Calculated properties

When TiVMo2N4 [P3m1] is calculated with r2SCAN, the unit-cell parameter a is 2.834 angstrom and the c-axis lattice parameter is 11.01 angstrom.